Computed values

We ran PBEsol on SrN3F (P21/m) and found that its enthalpy of formation is -1.3 eV atom⁻¹. We ran rVV10 on NbBS (R-3m) (in the NbBSe lattice) and found that its lowest zone-center optical phonon frequency (negative if imaginary) is 126.5 1/cm. We ran PBEsol on Al5As4Sb (I-4) and found that its lowest zone-center optical phonon frequency (negative if imaginary) is 94.80 1/cm, its average high-frequency dielectric constant is 10.15, its average lattice thermal conductivity at 300 K is 36.40 W m-1 K-1, its lattice thermal conductivity κ⊥ (normal to c) at 300 K is 36.30 W m-1 K-1, its phonon thermal conductivity along the c-axis at 300 K is 36.62 W m-1 K-1 and its Tr(κL)/3 at 300 K with zero isotopic mass variance is 36.73 W m-1 K-1. We ran PBEsol on Na3AuI2 (I4/mmm) and found that its average volume per atom is 31 Å³ per atom. We ran PET-OMat-S (machine-learned potential) on PdCr4 (Fmmm) (in the V4Pd lattice) and found that its lowest zone-center optical phonon frequency (negative if imaginary) is -84.01 1/cm. When HgLiRbF6 (P312) is calculated with r2SCAN, the average volume per atom is 17 Å³ per atom. When CoFeMoSi (F-43m) is calculated with BEEF-vdW, the enthalpy of formation is -0.2 eV atom⁻¹. We ran PBEsol on SrFe2PAs (I4mm) and found that its average volume per atom is 17 Å³ per atom. When SrGeS2 (R-3m) is calculated with HSE06, the mass density is 3.911 g/cm³, the nearest-neighbor distance averaged over all atoms is 2.838 Å, the a is 4.070 Å, the length of lattice vector c is 19.93 Å and the avg. NN distance at the Ge site (6 neighbors) is 2.796 Å. When CaSrSb (I4/mmm) (at p = 2 GPa) is calculated with r²SCANh (remark: doubtful), the theoretical smallest valence-to-conduction band gap at the same k-point is 0.711 eV. We ran OFR2 on Mo2Nb (Fd-3m) and found that its density of states within about 0.4 eV of the Fermi energy is 1.057 states/eV per atom. We ran PET-OMAD-S (machine-learned potential) on SnHgAsSb (I212121) (remark: without LO-TO splitting) and found that its highest-frequency Γ mode without LO–TO splitting is 200 1/cm. When In3MgBa (I-4m2) (-1% (001) biaxial strain) is calculated with PBEsol, the density of states within about 0.2 eV of the Fermi energy is 0.309 states/eV per atom, the strain energy per atom is 1.338 meV per atom and the average in-plane stress (σxx + σyy)/2 (tensile > 0) is -0.772 GPa. When Al5P2As3 (I-4m2) (on the lattice of Ga5P2As3) is calculated with HSE06, the theoretical Eg is 2.1 eV. When Zn5Be3S7Se (P3m1) is calculated with r2SCAN (remark: doubtful), the average lattice thermal conductivity at 300 K is 12.45 W m-1 K-1. When Al2SnSe (I-42d) is calculated with r²SCAN+D3(BJ)-ATM (remark: without LO-TO splitting), the highest-frequency Γ mode without LO–TO splitting is 351 1/cm.